wurtzite Al0.67Sc0.33N(0001) thin-film capacitor with its top and bottom Mo(110) electrodes shorted together, 8 cation planes thick, ordered alloy with zigzag chains of the rarer cation, bcc Mo strained to fit the film, single domain, with Ti in place of the metal of the electrode's first plane at its top interface, polarized toward the top interface by spin-polarized r2SCAN+rVV10 on geometries relaxed without spin (remark: the same calculation in HSE06 missed its lab check; an interface reacted) → electron barrier height for polarization directed away from the interface 1.06 eV, electron Schottky barrier height with polarization pointing toward the interface 0.85 eV, hole Schottky barrier height with polarization pointing away from the interface 2.24 eV, p-type Schottky barrier with polarisation pointing towards the interface 2.45 eV
TiN/o-Hf0.5Zr0.5O2/TiN stack in short circuit ((001)-oriented Pca2_1 film, Ti-terminated (111) electrodes), 8 cation planes thick, ordered alloy, rock-salt TiN strained to fit the film, abrupt single-domain model, polarization counted from cubic fluorite, with Nb in place of all the outermost cations and 1/2 O added for each outermost cation at its top interface, polarized away from the top interface by RPBE on r2SCAN+rVV10 geometries (remark: the same calculation in HSE06 missed its lab check; the film became distorted at an interface) → electron barrier height for polarization directed away from the interface 1.48 eV, electron Schottky barrier height with polarization pointing toward the interface 0.28 eV, hole Schottky barrier height with polarization pointing away from the interface 2.64 eV, p-type Schottky barrier with polarisation pointing towards the interface 3.84 eV
short-circuited Mo(110)/Hf0.5Zr0.5O2(001)/Mo(110) capacitor with a polar Pca2_1 film, 8 cation planes thick, ordered alloy, bcc Mo strained to fit the film, single domain, polarization counted from cubic fluorite, with Sn in place of all the outermost cations at its top interface, polarized toward the top interface by HSE06 band edges on the r2SCAN+rVV10 line-up (remark: this method missed its lab check; an interface reacted) → electron barrier height for polarization directed away from the interface 2.05 eV, electron Schottky barrier height with polarization pointing toward the interface 2.10 eV, hole Schottky barrier height with polarization pointing away from the interface 3.74 eV, p-type Schottky barrier with polarisation pointing towards the interface 3.68 eV
tetragonal P4mm BaTiO3 (001) grown on a SrO-terminated SrRuO3(001) bottom electrode and capped with a Pd(001) top electrode, in short circuit, 17-cation-plane film with TiO2 terminations, cubic-perovskite SrRuO3 and fcc Pd matched to the film in-plane lattice, sharp interfaces, single domain, P pointing toward the bottom interface after spontaneously switching from the opposite state by r2SCAN+rVV10 (remark: the same calculation in HSE06 missed its lab check; sensitive to spin; a band edge is near the Fermi level in r2SCAN+rVV10, so carriers may spill into the film) → electron barrier height for polarization directed away from the interface 0.50 eV, electron Schottky barrier height with polarization pointing toward the interface 0.21 eV, hole Schottky barrier height with polarization pointing away from the interface 1.73 eV, p-type Schottky barrier with polarisation pointing towards the interface 2.01 eV